| Crystal | Symmetry | Case | Theory | Result |
|---|---|---|---|---|
| Al₂BiScO₆ | R3, no. 146 | +1.6% uniaxial strain along [1-100], other dimensions held | PET-MAD-S 1.6+D3(BJ) (machine-learned potential) | energy relative to the unstrained structure 3.046 meV per atom; uniaxial stress (tension positive) 5.754 GPa |
| Bi₂S₃ | R3̄m, no. 166 | -1.5% biaxial strain in the (0001) plane | r²SCAN+D4 | energy relative to the unstrained structure 4.107 meV per atom; average in-plane normal stress (+ tensile, − compressive) -1.631 GPa |
| TiZrSr₂O₆ | I4/m, no. 87 | +0.5% uniaxial strain along [001] | rigid-ion Morse (force field) | energy relative to the unstrained structure 0.215 meV per atom; uniaxial stress (tension positive) 1.045 GPa |
| Sc₄Se₃Te₃ | C2, no. 5 | +2.4% shear strain between [010] and [001] | DFT (PBEsol) | energy relative to the unstrained structure 1.211 meV per atom; shear component of the stress tensor 0.641 GPa |
| Pd₂CoFe₉ | P4/mmm, no. 123 | +1.5% biaxial strain in the (001) plane, other dimensions held | PET-OMat-S (machine-learned potential) | energy relative to the unstrained structure 5.563 meV per atom; average in-plane normal stress (+ tensile, − compressive) 4.622 GPa |
| MgSnO₂ | - | sheet, -1.5% uniaxial strain along a shortest lattice vector | DFT (r2SCAN) | energy relative to the unstrained structure 1.142 meV per atom; uniaxial membrane stress (negative in compression) -0.532 N/m |
| CuMnSb | I-4m2 | -1% uniaxial strain along [001] | PET-OMat-S (machine-learned potential) | energy relative to the unstrained structure 0.283 meV per atom; uniaxial stress (tension positive) -0.479 GPa |
| antifluorite Li₂O | - | +1.6% biaxial strain in the (111) plane | rigid-ion Morse (force field) | energy relative to the unstrained structure 2.959 meV per atom; average in-plane normal stress (+ tensile, − compressive) 3.505 GPa |
| AlGaP₂ | P4̄m2, no. 115 | +2% biaxial strain in the (001) plane | GFN1-xTB (tight binding) | energy relative to the unstrained structure 5.527 meV per atom; average in-plane normal stress (+ tensile, − compressive) 1.969 GPa |
| Sb₂S₃ | R3̄m, no. 166 | -1.5% biaxial strain in the (0001) plane, other dimensions held | rVV10 | energy relative to the unstrained structure 4.556 meV per atom; average in-plane normal stress (+ tensile, − compressive) -2.001 GPa |
| GeSiN₂O | Cm, no. 8 | -3.6% biaxial strain in the (001) plane, other dimensions held | PET-MAD-S 1.6 (machine-learned potential) | energy relative to the unstrained structure 33.22 meV per atom; average in-plane normal stress (+ tensile, − compressive) -11.99 GPa |
| Zn₃Cd₂S₅ | R3m, no. 160 | +1.2% biaxial strain in the (0001) plane | PET-OMAD-S (machine-learned potential) | energy relative to the unstrained structure 2.206 meV per atom; average in-plane normal stress (+ tensile, − compressive) 1.363 GPa |